First-principles data

Q: What does AM05 give for a neutral Te-on-Cr antisite in SnCr2Te4 (I41/amd) (28-atom cell)?
A: The total magnetization of the cell is 22 Bohr magnetons and the maximum site-projected spin moment is 3.343 Bohr magnetons.

Task: estimate the r2SCAN meta-GGA result for a substitutional aluminum impurity at the bismuth site in bismuth oxyselenide (Bi2O2Se) (I4/mmm) (1 of 10 replaced).
Answer: a-axis length 3.872 angstrom, lattice parameter c 12.33 angstrom, average distance from the dopant site to its 4 nearest neighbors 1.831 angstrom and relative variation of the volume per atom -0.688 %

Q: What does DFT (PBEsol) give for ordered Ge0.75Sn0.25Pb (Cm)?
A: The density of electronic states g(E) within roughly 0.4 eV on either side of the Fermi level is 0.229 states/eV per atom.

Q: What does DFT (PBEsol) give for Al2CaTe4 (P4/nbm)?
A: The heat of formation is -0.75 eV atom⁻¹.

Task: estimate the optB88-vdW result for chlorine incorporated on the tellurium sublattice (Cl_Te) in ScTeS (Cmcm) (1/12 substitution).
Answer: density of electronic states g(E) within roughly 0.4 eV on either side of the Fermi level 0.321 states/eV per atom

Task: estimate the HSE06 hybrid DFT result for the (001) surface of ZrP2O7 (Pnnm) (10.9 Å film).
Answer: theoretical band gap 4.46 eV

Task: estimate the PET-OMat-S+D3(BJ) (machine-learned potential) result for CoKRb2H6 (Fm-3m).
Answer: longitudinal acoustic velocity (polycrystalline average) 4.008 km s⁻¹, polycrystalline transverse sound velocity 2.329 km s⁻¹ and θ_D^el 317.5 K

Task: estimate the vdW-DF3-opt1 result for phosphorus incorporated on the selenium sublattice (P_Se) in Cu3SbSe4 (P-43m) (1/16 substitution) (remark: doubtful: it includes the strain energy of another functional's geometry).
Answer: substitution energy 0.58 eV

Q: What does rev-vdW-DF2 give for rhenium incorporated on the indium sublattice (Re_In) (site 2 of 2) in In3Te4 (R-3m) (1/12 substitution)?
A: The density of electronic states g(E) within roughly 0.4 eV on either side of the Fermi level is 0.378 states/eV per atom.

Task: estimate the HISS result for the (11-20) facet of GaIn3PAs3 (P3m1) (4.2 Å thick film).
Answer: EA 3.42 eV

Q: What does PBEsol+D3(BJ) give for phosphorus incorporated on the selenium sublattice (P_Se) in Al2TeSe4 (I4/m) (1/16 substitution) (remark: doubtful: the moment doesn't fit the electron count, so bands are partly filled on this k-mesh)?
A: The total magnetization of the cell is 0.626 Bohr magnetons and the maximum site-projected spin moment is 0.140 Bohr magnetons.

Q: What does DFT (PBEsol) give for a neutral Mg vacancy (site 2 of 2) in Mg2Cd3ZnTe6 (Cm) (36-atom cell, from the pure elements)?
A: The E_form is 3.50 eV.